Relaxed structures from a DFT study of SiH3N(CH3)2 adsorbed on Si-terminated MnP-type RhSi(011) (axes b < a < c) precovered with 10.1 F per nm²

They can include metastable forms and reference structures, such as a clean host or a free molecule. Learned potentials proposed many of the starting structures, and made any amorphous part.

A slab (F16Rh48Si48), relaxed in rev-vdW-DF2 with the first 48 atoms held:
112
Lattice="13.2151 0 0 -5.5688 11.9845 0 0 0 22.5" pbc="T T F"
Si 12.645 1.027 6
Si 5.431 1.414 6
Si 7.949 4.023 6
Si 0.735 4.41 6
Si 3.253 7.019 6
Si 9.255 7.406 6
Si -1.443 10.016 6
Si 4.559 10.403 6
Rh 10.353 0.718 6.726
Rh 1.421 2.201 6.726
Rh 5.657 3.714 6.726
Rh 9.94 5.197 6.726
Rh 0.961 6.71 6.726
Rh 5.244 8.194 6.726
Rh -3.735 9.707 6.726
Rh 0.548 11.19 6.726
Rh 3.475 0.243 6.992
Rh 7.711 1.756 6.992
Rh -1.221 3.239 6.992
Rh 3.015 4.752 6.992
Rh 7.298 6.235 6.992
Rh -1.681 7.748 6.992
Rh 2.602 9.231 6.992
Rh 6.838 10.744 6.992
Si 3.701 2.543 7.718
Si 9.702 2.93 7.718
Si -0.995 5.539 7.718
Si 5.006 5.926 7.718
Si 7.524 8.535 7.718
Si 0.31 8.922 7.718
Si 2.828 11.531 7.718
Si -4.386 11.918 7.718
Si 0.161 2.173 8.795
Si 6.162 2.559 8.795
Si 8.68 5.169 8.795
Si 1.466 5.556 8.795
Si 3.984 8.165 8.795
Si -3.23 8.552 8.795
Si -0.712 11.161 8.795
Si 5.289 11.548 8.795
Rh 6.848 0.35 9.521
Rh 11.084 1.863 9.521
Rh 2.152 3.346 9.521
Rh 6.388 4.859 9.521
Rh -2.544 6.343 9.521
Rh 1.692 7.856 9.521
Rh 5.975 9.339 9.521
Rh -3.004 10.852 9.521
Rh 4.226 1.389 9.736
Rh -0.485 4.372 9.748
Rh 8.053 7.374 9.711
Rh -0.964 8.9 9.74
Rh 3.358 10.373 9.736
Rh 8.453 2.934 9.764
Rh 3.729 5.898 9.76
Rh 7.59 11.939 9.794
Si 9.127 0.704 10.476
Si 1.968 1.105 10.507
Si 4.433 3.707 10.547
Si 10.453 4.104 10.514
Si -0.258 6.695 10.497
Si 5.75 7.077 10.45
Si 8.247 9.688 10.513
Si 1.063 10.079 10.492
Si 11.678 0.752 11.642
Si 0.842 3.417 11.627
Si 6.922 3.721 11.593
Si -2.409 9.747 11.627
Si 5.506 0.558 11.673
Si 9.446 6.368 11.651
Si 2.276 6.722 11.7
Si 4.725 9.414 11.7
Rh 11.774 3.05 12.145
Rh 3.212 0.014 12.204
Rh 7.651 1.457 12.2
Rh 2.832 4.423 12.197
Rh 7.113 6.133 12.173
Rh 2.375 9.031 12.171
Rh 6.763 10.432 12.225
Rh -1.741 7.514 12.255
Rh 0.698 1.177 12.406
Rh 9.095 4.046 12.407
Rh 4.573 7.179 12.404
Rh 0.324 5.735 12.482
Rh 8.843 8.607 12.476
Rh -0.145 10.195 12.452
Rh 4.195 11.735 12.453
Rh 5.039 2.857 12.597
Si 0.463 8.017 13.315
Si 6.592 8.219 13.321
Si 9.496 1.82 13.738
Si -3.756 10.646 13.691
Si 1.394 11.614 13.679
Si 5.862 4.856 13.761
F 11.022 2.39 14.193
Si 2.552 3.452 14.305
F 9.887 5.215 14.328
Si -2.099 6.33 14.264
F 1.404 2.246 14.377
F 2.599 10.797 14.443
F -5.02 11.389 14.443
F -0.893 5.335 14.729
F 4.735 5.581 14.686
F 6.138 0.213 14.929
F 3.823 2.59 14.863
F 6.854 4.273 14.89
F 0.654 7.961 14.912
F 6.427 8.367 14.914
F -2.875 10.198 14.959
F 8.924 1.701 15.23
F 2.113 4.391 15.512
F -2.418 7.233 15.533

A slab (F16Rh48Si48), relaxed in rev-vdW-DF2 with the first 48 atoms held:
112
Lattice="13.2151 0 0 -5.5688 11.9845 0 0 0 22.5" pbc="T T F"
Si 12.645 1.027 6
Si 5.431 1.414 6
Si 7.949 4.023 6
Si 0.735 4.41 6
Si 3.253 7.019 6
Si 9.255 7.406 6
Si -1.443 10.016 6
Si 4.559 10.403 6
Rh 10.353 0.718 6.726
Rh 1.421 2.201 6.726
Rh 5.657 3.714 6.726
Rh 9.94 5.197 6.726
Rh 0.961 6.71 6.726
Rh 5.244 8.194 6.726
Rh -3.735 9.707 6.726
Rh 0.548 11.19 6.726
Rh 3.475 0.243 6.992
Rh 7.711 1.756 6.992
Rh -1.221 3.239 6.992
Rh 3.015 4.752 6.992
Rh 7.298 6.235 6.992
Rh -1.681 7.748 6.992
Rh 2.602 9.231 6.992
Rh 6.838 10.744 6.992
Si 3.701 2.543 7.718
Si 9.702 2.93 7.718
Si -0.995 5.539 7.718
Si 5.006 5.926 7.718
Si 7.524 8.535 7.718
Si 0.31 8.922 7.718
Si 2.828 11.531 7.718
Si -4.386 11.918 7.718
Si 0.161 2.173 8.795
Si 6.162 2.559 8.795
Si 8.68 5.169 8.795
Si 1.466 5.556 8.795
Si 3.984 8.165 8.795
Si -3.23 8.552 8.795
Si -0.712 11.161 8.795
Si 5.289 11.548 8.795
Rh 6.848 0.35 9.521
Rh 11.084 1.863 9.521
Rh 2.152 3.346 9.521
Rh 6.388 4.859 9.521
Rh -2.544 6.343 9.521
Rh 1.692 7.856 9.521
Rh 5.975 9.339 9.521
Rh -3.004 10.852 9.521
Rh 4.23 1.393 9.737
Rh -0.482 4.372 9.743
Rh 3.727 5.9 9.745
Rh 8.052 7.381 9.728
Rh -0.961 8.903 9.744
Rh 3.359 10.376 9.734
Rh 8.452 2.942 9.762
Rh 7.589 11.945 9.792
Si 5.758 7.069 10.444
Si 9.122 0.708 10.484
Si 1.975 1.102 10.497
Si 4.41 3.709 10.523
Si 10.455 4.101 10.508
Si -0.262 6.698 10.496
Si 8.246 9.702 10.528
Si 1.065 10.078 10.504
Si 11.664 0.772 11.636
Si 0.851 3.438 11.622
Si 6.907 3.731 11.608
Si 9.463 6.419 11.639
Si -2.398 9.756 11.63
Si 5.515 0.537 11.67
Si 2.241 6.741 11.679
Si 4.747 9.488 11.712
Rh 11.783 3.069 12.144
Rh 7.154 6.162 12.145
Rh 3.218 0.018 12.199
Rh 7.643 1.482 12.195
Rh 2.88 4.482 12.245
Rh 2.418 9.039 12.162
Rh 6.788 10.483 12.248
Rh -1.734 7.529 12.263
Rh 0.69 1.176 12.379
Rh 9.088 4.072 12.391
Rh 4.538 7.123 12.39
Rh 5.02 2.841 12.546
Rh 0.315 5.734 12.482
Rh 8.85 8.647 12.499
Rh -0.127 10.192 12.474
Rh 4.185 11.777 12.481
Si 0.494 8.015 13.322
Si 6.535 8.282 13.274
Si 5.093 5.075 13.619
Si 9.498 1.912 13.717
Si -3.712 10.669 13.719
Si 1.405 11.64 13.687
F 11.043 2.407 14.199
F 1.323 2.191 14.302
Si 2.432 3.444 14.31
F 6.634 5.111 14.276
F 9.811 5.278 14.31
Si -2.126 6.345 14.259
F 2.618 10.861 14.477
F -4.959 11.396 14.504
F -0.957 5.294 14.691
F 6.13 0.247 14.921
F 0.688 7.933 14.917
F 6.413 8.335 14.878
F 3.67 2.616 14.952
F 4.343 5.364 15.026
F -2.821 10.17 14.961
F 8.888 1.86 15.201
F 1.806 4.346 15.46
F -2.401 7.229 15.55

A slab (F16Rh48Si48), relaxed in rev-vdW-DF2 with the first 48 atoms held:
112
Lattice="13.2151 0 0 -5.5688 11.9845 0 0 0 22.5" pbc="T T F"
Si 12.645 1.027 6
Si 5.431 1.414 6
Si 7.949 4.023 6
Si 0.735 4.41 6
Si 3.253 7.019 6
Si 9.255 7.406 6
Si -1.443 10.016 6
Si 4.559 10.403 6
Rh 10.353 0.718 6.726
Rh 1.421 2.201 6.726
Rh 5.657 3.714 6.726
Rh 9.94 5.197 6.726
Rh 0.961 6.71 6.726
Rh 5.244 8.194 6.726
Rh -3.735 9.707 6.726
Rh 0.548 11.19 6.726
Rh 3.475 0.243 6.992
Rh 7.711 1.756 6.992
Rh -1.221 3.239 6.992
Rh 3.015 4.752 6.992
Rh 7.298 6.235 6.992
Rh -1.681 7.748 6.992
Rh 2.602 9.231 6.992
Rh 6.838 10.744 6.992
Si 3.701 2.543 7.718
Si 9.702 2.93 7.718
Si -0.995 5.539 7.718
Si 5.006 5.926 7.718
Si 7.524 8.535 7.718
Si 0.31 8.922 7.718
Si 2.828 11.531 7.718
Si -4.386 11.918 7.718
Si 0.161 2.173 8.795
Si 6.162 2.559 8.795
Si 8.68 5.169 8.795
Si 1.466 5.556 8.795
Si 3.984 8.165 8.795
Si -3.23 8.552 8.795
Si -0.712 11.161 8.795
Si 5.289 11.548 8.795
Rh 6.848 0.35 9.521
Rh 11.084 1.863 9.521
Rh 2.152 3.346 9.521
Rh 6.388 4.859 9.521
Rh -2.544 6.343 9.521
Rh 1.692 7.856 9.521
Rh 5.975 9.339 9.521
Rh -3.004 10.852 9.521
Rh -0.968 8.902 9.647
Rh 4.241 1.386 9.748
Rh 8.441 2.929 9.747
Rh -0.484 4.372 9.676
Rh 8.037 7.388 9.739
Rh 3.359 10.403 9.739
Rh 7.553 11.896 9.745
Rh 3.732 5.917 9.781
Si 1.966 1.078 10.389
Si -0.304 6.691 10.407
Si 1.032 10.047 10.403
Si 9.144 0.73 10.517
Si 4.407 3.732 10.485
Si 10.475 4.118 10.54
Si 5.766 7.076 10.484
Si 8.332 9.712 10.518
Si 11.644 0.722 11.647
Si 9.342 6.473 11.609
Si 2.158 6.651 11.627
Si 4.688 9.334 11.629
Si 5.554 0.402 11.683
Si 7.138 3.765 11.707
Rh 7.594 1.427 12.149
Rh 7.066 6.028 12.141
Rh 2.331 9.079 12.14
Rh 2.751 4.296 12.216
Rh -1.812 7.581 12.201
Rh 6.734 10.455 12.211
Rh -2.37 11.871 12.175
Rh 0.764 1.25 12.324
Rh 11.776 2.953 12.289
Rh 5.049 2.592 12.352
Rh 0.204 5.704 12.426
Rh 4.345 7.017 12.36
Rh -0.202 10.137 12.386
Rh 4.095 11.471 12.416
Rh 8.823 8.727 12.513
Rh 9.431 4.348 12.567
Si 0.665 3.475 13.246
Si 0.439 7.952 13.245
Si 2.9 1.988 13.265
Si -2.355 9.617 13.291
Si -4.459 11.136 13.334
Si 1.827 11.188 13.267
Si -2.525 6.031 13.817
Si 3.995 5.126 13.926
F 5.487 7.901 14.175
Si 10.82 2.337 14.319
Si 6.334 9.346 14.259
F 10.227 0.799 14.352
F 5.333 4.48 14.557
F 9.448 3.126 14.745
F 0.779 3.633 14.842
F -1.379 5.425 14.786
F 0.61 7.86 14.838
F 3.074 1.962 14.865
F 9.623 6.577 14.893
F -2.18 9.639 14.894
F -4.518 11.338 14.928
F 1.678 11.342 14.859
F 3.306 5.814 15.189
F 7.54 8.834 15.183
F 5.382 10.188 15.227
F 11.702 2.373 15.638

A slab (C2F16H9NRh48Si49), relaxed in rev-vdW-DF2 with the first 48 atoms held:
125
Lattice="13.2151 0 0 -5.5688 11.9845 0 0 0 27.5" pbc="T T F"
Si 12.645 1.027 6
Si 5.431 1.414 6
Si 7.949 4.023 6
Si 0.735 4.41 6
Si 3.253 7.019 6
Si 9.255 7.406 6
Si -1.443 10.016 6
Si 4.559 10.403 6
Rh 10.353 0.718 6.726
Rh 1.421 2.201 6.726
Rh 5.657 3.714 6.726
Rh 9.94 5.197 6.726
Rh 0.961 6.71 6.726
Rh 5.244 8.194 6.726
Rh -3.735 9.707 6.726
Rh 0.548 11.19 6.726
Rh 3.475 0.243 6.992
Rh 7.711 1.756 6.992
Rh -1.221 3.239 6.992
Rh 3.015 4.752 6.992
Rh 7.298 6.235 6.992
Rh -1.681 7.748 6.992
Rh 2.602 9.231 6.992
Rh 6.838 10.744 6.992
Si 3.701 2.543 7.718
Si 9.702 2.93 7.718
Si -0.995 5.539 7.718
Si 5.006 5.926 7.718
Si 7.524 8.535 7.718
Si 0.31 8.922 7.718
Si 2.828 11.531 7.718
Si -4.386 11.918 7.718
Si 0.161 2.173 8.795
Si 6.162 2.559 8.795
Si 8.68 5.169 8.795
Si 1.466 5.556 8.795
Si 3.984 8.165 8.795
Si -3.23 8.552 8.795
Si -0.712 11.161 8.795
Si 5.289 11.548 8.795
Rh 6.848 0.35 9.521
Rh 11.084 1.863 9.521
Rh 2.152 3.346 9.521
Rh 6.388 4.859 9.521
Rh -2.544 6.343 9.521
Rh 1.692 7.856 9.521
Rh 5.975 9.339 9.521
Rh -3.004 10.852 9.521
Rh 4.227 1.39 9.748
Rh 8.447 2.918 9.739
Rh -0.483 4.371 9.748
Rh 8.058 7.386 9.723
Rh -0.968 8.909 9.73
Rh 3.37 10.386 9.724
Rh 3.716 5.891 9.751
Rh 7.578 11.933 9.78
Si -0.269 6.707 10.45
Si 5.742 7.075 10.428
Si 1.078 10.064 10.443
Si 9.155 0.69 10.537
Si 1.959 1.116 10.477
Si 4.436 3.709 10.548
Si 10.449 4.088 10.522
Si 8.26 9.708 10.494
Si 11.652 0.698 11.643
Si 0.84 3.393 11.636
Si 6.969 3.721 11.593
Si 9.416 6.335 11.636
Si 5.532 0.532 11.718
Si 2.252 6.717 11.697
Si 4.751 9.381 11.691
Si -2.46 9.747 11.653
Rh 3.259 0.047 12.128
Rh 7.636 1.454 12.182
Rh 2.847 4.402 12.212
Rh 7.073 6.108 12.164
Rh -1.725 7.55 12.165
Rh 2.393 9.13 12.185
Rh 11.665 3.108 12.302
Rh 6.883 10.423 12.277
Rh 0.639 1.171 12.355
Rh 9.164 4.18 12.421
Rh 0.293 5.66 12.383
Rh 4.523 7.154 12.366
Rh 8.839 8.504 12.382
Rh -0.187 10.128 12.369
Rh 5.067 2.859 12.582
Rh 4.124 11.557 12.618
Si 0.494 7.95 13.232
Si 1.772 11.264 13.234
Si 6.542 8.175 13.264
Si 10.292 1.671 13.67
Si 5.903 4.838 13.783
F -3.394 11.422 14.111
Si -1.721 4.52 14.211
F -2.174 6.114 14.184
Si -4.854 10.611 14.184
Si 2.646 3.299 14.278
F 1.409 2.192 14.365
F 8.911 2.277 14.356
H 4.152 11.06 14.385
F 3.866 2.275 14.703
F 4.779 5.593 14.688
F -0.222 4.678 14.821
F 0.605 7.902 14.843
F 1.468 11.45 14.818
F 6.837 4.212 14.941
F 6.328 8.238 14.87
F 11.119 1.286 15.002
F 8.863 9.32 15.029
F 7.642 11.499 15.31
F 10.653 4.024 15.482
F 2.44 4.161 15.601
H 3.619 9.02 15.63
Si 4.25 10.343 15.863
H 5.7 10.413 16.115
H 1.719 9.927 17.06
N 3.418 11.182 17.09
H 10.548 0.599 17.344
H 8.913 1.31 17.269
H 1.363 11.662 17.289
C 2.07 10.852 17.532
C 9.501 0.449 17.635
H 2.071 10.712 18.627
H 9.435 0.429 18.735

A slab (C2F16H9NRh48Si49), relaxed in rev-vdW-DF2 with the first 48 atoms held:
125
Lattice="13.2151 0 0 -5.5688 11.9845 0 0 0 27.5" pbc="T T F"
Si 12.645 1.027 6
Si 5.431 1.414 6
Si 7.949 4.023 6
Si 0.735 4.41 6
Si 3.253 7.019 6
Si 9.255 7.406 6
Si -1.443 10.016 6
Si 4.559 10.403 6
Rh 10.353 0.718 6.726
Rh 1.421 2.201 6.726
Rh 5.657 3.714 6.726
Rh 9.94 5.197 6.726
Rh 0.961 6.71 6.726
Rh 5.244 8.194 6.726
Rh -3.735 9.707 6.726
Rh 0.548 11.19 6.726
Rh 3.475 0.243 6.992
Rh 7.711 1.756 6.992
Rh -1.221 3.239 6.992
Rh 3.015 4.752 6.992
Rh 7.298 6.235 6.992
Rh -1.681 7.748 6.992
Rh 2.602 9.231 6.992
Rh 6.838 10.744 6.992
Si 3.701 2.543 7.718
Si 9.702 2.93 7.718
Si -0.995 5.539 7.718
Si 5.006 5.926 7.718
Si 7.524 8.535 7.718
Si 0.31 8.922 7.718
Si 2.828 11.531 7.718
Si -4.386 11.918 7.718
Si 0.161 2.173 8.795
Si 6.162 2.559 8.795
Si 8.68 5.169 8.795
Si 1.466 5.556 8.795
Si 3.984 8.165 8.795
Si -3.23 8.552 8.795
Si -0.712 11.161 8.795
Si 5.289 11.548 8.795
Rh 6.848 0.35 9.521
Rh 11.084 1.863 9.521
Rh 2.152 3.346 9.521
Rh 6.388 4.859 9.521
Rh -2.544 6.343 9.521
Rh 1.692 7.856 9.521
Rh 5.975 9.339 9.521
Rh -3.004 10.852 9.521
Rh 8.45 2.929 9.723
Rh -0.483 4.364 9.745
Rh 3.717 5.891 9.739
Rh 8.069 7.392 9.712
Rh -0.971 8.922 9.663
Rh 3.363 10.384 9.738
Rh 4.218 1.373 9.756
Rh 7.567 11.922 9.779
Si -0.246 6.717 10.405
Si 5.756 7.073 10.429
Si 1.053 10.054 10.434
Si 9.146 0.687 10.486
Si 1.942 1.12 10.46
Si 4.422 3.713 10.539
Si 10.454 4.108 10.523
Si 8.308 9.727 10.505
Si 0.813 3.37 11.649
Si 6.908 3.703 11.571
Si 11.654 0.676 11.709
Si 9.478 6.369 11.739
Si 2.221 6.705 11.7
Si 4.703 9.326 11.687
Si 5.391 0.489 11.775
Rh -2.432 11.646 12.009
Rh 7.632 1.466 12.108
Rh 7.123 6.087 12.14
Rh -1.743 7.611 12.103
Rh 2.806 4.421 12.18
Rh 2.348 9.084 12.174
Rh 11.67 2.995 12.257
Rh 6.78 10.384 12.264
Rh 0.699 1.137 12.354
Rh 9.082 4.069 12.384
Rh 0.225 5.693 12.373
Rh 4.526 7.101 12.357
Rh 8.837 8.574 12.413
Rh -0.198 10.117 12.396
Rh 5.028 2.858 12.583
Rh 4.051 11.488 12.561
Si -2.417 9.567 13.245
Si 1.718 11.288 13.206
Si 9.724 1.859 13.265
Si 0.445 7.928 13.257
Si 6.581 8.134 13.26
Si 5.985 4.798 13.771
Si 2.641 3.512 14.332
Si -1.448 3.823 14.445
Si 7.604 10.953 14.39
H 4.175 11.132 14.373
F -4.19 11.77 14.371
F 1.398 2.467 14.525
F -0.267 4.933 14.657
F 4.892 5.528 14.722
F 3.868 2.498 14.76
F 6.306 8.027 14.845
F -2.282 9.673 14.849
F 1.429 11.484 14.791
F 9.62 1.863 14.882
F 6.952 4.128 14.879
F 10.454 4.669 14.86
F 0.59 7.87 14.861
F 12.207 0.055 15.088
F 2.484 4.486 15.582
F 7.904 9.909 15.562
F -1.177 2.832 15.662
H 2.912 9.515 15.762
Si 4.037 10.472 15.875
H 5.368 9.87 16.086
H 7.783 1.11 17.019
N 3.753 11.635 17.091
H 1.654 11.402 17.165
H 10.358 1.493 17.277
H 11.383 0.038 17.368
C 7.998 0.126 17.473
C 10.408 0.455 17.644
H 7.962 0.24 18.569
H 10.324 0.468 18.743

A slab (C2F16H9NRh48Si49), relaxed in rev-vdW-DF2 with the first 48 atoms held:
125
Lattice="13.2151 0 0 -5.5688 11.9845 0 0 0 27.5" pbc="T T F"
Si 12.645 1.027 6
Si 5.431 1.414 6
Si 7.949 4.023 6
Si 0.735 4.41 6
Si 3.253 7.019 6
Si 9.255 7.406 6
Si -1.443 10.016 6
Si 4.559 10.403 6
Rh 10.353 0.718 6.726
Rh 1.421 2.201 6.726
Rh 5.657 3.714 6.726
Rh 9.94 5.197 6.726
Rh 0.961 6.71 6.726
Rh 5.244 8.194 6.726
Rh -3.735 9.707 6.726
Rh 0.548 11.19 6.726
Rh 3.475 0.243 6.992
Rh 7.711 1.756 6.992
Rh -1.221 3.239 6.992
Rh 3.015 4.752 6.992
Rh 7.298 6.235 6.992
Rh -1.681 7.748 6.992
Rh 2.602 9.231 6.992
Rh 6.838 10.744 6.992
Si 3.701 2.543 7.718
Si 9.702 2.93 7.718
Si -0.995 5.539 7.718
Si 5.006 5.926 7.718
Si 7.524 8.535 7.718
Si 0.31 8.922 7.718
Si 2.828 11.531 7.718
Si -4.386 11.918 7.718
Si 0.161 2.173 8.795
Si 6.162 2.559 8.795
Si 8.68 5.169 8.795
Si 1.466 5.556 8.795
Si 3.984 8.165 8.795
Si -3.23 8.552 8.795
Si -0.712 11.161 8.795
Si 5.289 11.548 8.795
Rh 6.848 0.35 9.521
Rh 11.084 1.863 9.521
Rh 2.152 3.346 9.521
Rh 6.388 4.859 9.521
Rh -2.544 6.343 9.521
Rh 1.692 7.856 9.521
Rh 5.975 9.339 9.521
Rh -3.004 10.852 9.521
Rh 8.07 7.388 9.726
Rh -0.973 8.913 9.737
Rh 3.351 10.385 9.721
Rh 7.554 11.89 9.741
Rh 4.232 1.411 9.762
Rh 8.435 2.927 9.758
Rh -0.461 4.39 9.799
Rh 3.755 5.923 9.793
Si 9.128 0.723 10.527
Si 1.951 1.057 10.456
Si 10.458 4.093 10.486
Si -0.298 6.721 10.472
Si 5.799 7.079 10.47
Si 8.281 9.704 10.537
Si 1.044 10.085 10.467
Si 4.439 3.685 10.582
Si 5.609 0.463 11.643
Si 11.687 0.62 11.639
Si 0.787 3.282 11.618
Si 2.202 6.763 11.588
Si 4.712 9.451 11.626
Si 6.925 3.752 11.675
Si 9.439 6.313 11.659
Si -2.487 9.758 11.698
Rh 11.693 2.907 12.132
Rh 2.365 9.058 12.134
Rh 3.33 0.074 12.245
Rh 7.034 6.191 12.24
Rh 6.75 10.316 12.221
Rh 7.712 1.432 12.325
Rh 9.126 4.103 12.343
Rh 2.942 4.505 12.272
Rh 4.39 7.121 12.334
Rh -1.703 7.515 12.253
Rh 0.754 1.097 12.384
Rh 0.378 5.619 12.394
Rh 8.867 8.452 12.394
Rh -0.17 10.162 12.434
Rh 4.179 11.638 12.444
Rh 4.994 2.621 12.782
Si 2.656 2.247 13.273
Si 5.187 5.037 13.274
Si 0.457 7.977 13.255
Si 6.721 8.312 13.622
Si 1.522 11.411 13.635
F 1.644 4.968 14.038
H 5.091 1.597 14.09
Si 9.156 1.906 14.183
F 10.805 2.079 14.218
F -1.691 4.904 14.29
Si -2.157 6.472 14.311
F 5.211 8.127 14.363
F 2.746 10.55 14.357
Si -2.856 11.278 14.383
F 8.806 3.431 14.716
F -4.444 11.515 14.654
F 2.29 2.433 14.838
F 9.515 6.352 14.777
F 0.946 7.891 14.785
F -2.674 9.724 14.773
F 7.537 8.413 15.025
F 0.758 11.877 14.988
Si 5.369 2.932 15.178
N 5.262 4.829 15.165
H 7.372 5.207 15.263
H 3.125 4.86 15.425
F 8.927 1.054 15.522
F 3.456 0.032 15.595
F -1.459 7.06 15.619
H 6.742 2.692 15.664
H 3.956 6.412 15.741
C 6.463 5.423 15.834
C 4.02 5.321 15.856
H 6.332 6.507 15.922
H 4.363 2.568 16.202
H 6.558 4.989 16.841
H 4.094 5.067 16.923

A slab (C2F16H9NRh48Si49), relaxed in rev-vdW-DF2 with the first 48 atoms held:
125
Lattice="13.2151 0 0 -5.5688 11.9845 0 0 0 27.5" pbc="T T F"
Si 12.645 1.027 6
Si 5.431 1.414 6
Si 7.949 4.023 6
Si 0.735 4.41 6
Si 3.253 7.019 6
Si 9.255 7.406 6
Si -1.443 10.016 6
Si 4.559 10.403 6
Rh 10.353 0.718 6.726
Rh 1.421 2.201 6.726
Rh 5.657 3.714 6.726
Rh 9.94 5.197 6.726
Rh 0.961 6.71 6.726
Rh 5.244 8.194 6.726
Rh -3.735 9.707 6.726
Rh 0.548 11.19 6.726
Rh 3.475 0.243 6.992
Rh 7.711 1.756 6.992
Rh -1.221 3.239 6.992
Rh 3.015 4.752 6.992
Rh 7.298 6.235 6.992
Rh -1.681 7.748 6.992
Rh 2.602 9.231 6.992
Rh 6.838 10.744 6.992
Si 3.701 2.543 7.718
Si 9.702 2.93 7.718
Si -0.995 5.539 7.718
Si 5.006 5.926 7.718
Si 7.524 8.535 7.718
Si 0.31 8.922 7.718
Si 2.828 11.531 7.718
Si -4.386 11.918 7.718
Si 0.161 2.173 8.795
Si 6.162 2.559 8.795
Si 8.68 5.169 8.795
Si 1.466 5.556 8.795
Si 3.984 8.165 8.795
Si -3.23 8.552 8.795
Si -0.712 11.161 8.795
Si 5.289 11.548 8.795
Rh 6.848 0.35 9.521
Rh 11.084 1.863 9.521
Rh 2.152 3.346 9.521
Rh 6.388 4.859 9.521
Rh -2.544 6.343 9.521
Rh 1.692 7.856 9.521
Rh 5.975 9.339 9.521
Rh -3.004 10.852 9.521
Rh 4.216 1.387 9.726
Rh -0.487 4.371 9.746
Rh 8.053 7.374 9.712
Rh -0.955 8.91 9.748
Rh 8.452 2.933 9.763
Rh 3.731 5.899 9.76
Rh 3.347 10.364 9.782
Rh 7.588 11.936 9.79
Si 5.754 7.078 10.435
Si 9.126 0.709 10.469
Si 1.957 1.107 10.512
Si 4.429 3.705 10.543
Si 10.454 4.1 10.514
Si -0.257 6.697 10.487
Si 8.248 9.69 10.509
Si 1.079 10.067 10.547
Si 5.496 0.576 11.628
Si 11.687 0.764 11.649
Si 0.841 3.427 11.628
Si 6.918 3.718 11.582
Si 9.427 6.362 11.639
Si -2.403 9.769 11.623
Si 2.28 6.712 11.674
Si 4.746 9.435 11.695
Rh 3.212 0.038 12.209
Rh 7.634 1.472 12.19
Rh 11.777 3.061 12.154
Rh 2.83 4.431 12.197
Rh 7.111 6.119 12.164
Rh -1.771 7.514 12.226
Rh 6.783 10.452 12.232
Rh 2.402 8.969 12.322
Rh 0.702 1.192 12.424
Rh 9.092 4.044 12.403
Rh 4.598 7.199 12.39
Rh 4.196 11.744 12.445
Rh 0.324 5.757 12.48
Rh 8.856 8.621 12.473
Rh -0.154 10.231 12.475
Rh 5.032 2.856 12.595
Si 0.36 8.032 13.294
Si 6.627 8.217 13.291
Si 9.487 1.827 13.724
Si -3.764 10.676 13.691
Si 1.234 11.783 13.718
Si 5.899 4.824 13.759
F 11.019 2.393 14.193
H 2.836 8.616 14.153
Si 2.537 3.529 14.325
F 9.877 5.201 14.32
Si -2.149 6.36 14.25
F 1.375 2.348 14.44
F -5.006 11.393 14.508
F 2.399 11.068 14.609
F 4.796 5.544 14.729
F -0.925 5.419 14.777
F 5.885 0.416 14.894
F 6.898 4.23 14.883
F 0.36 8.027 14.922
F 6.492 8.334 14.907
F -2.853 10.21 14.939
F 3.789 2.695 14.952
H 4.256 7.845 15.034
F 8.929 1.718 15.231
C 3.225 8.119 15.273
H 2.564 7.251 15.365
F 2.099 4.535 15.494
F -2.538 7.264 15.505
H 4.584 10.322 15.465
N 3.128 9.031 16.297
C 4.241 9.971 16.451
H 0.719 10.153 16.793
H 5.09 9.479 16.952
H 3.928 10.843 17.038
Si 1.697 9.183 17.353
H 1.126 7.824 17.509
H 2.255 9.701 18.631
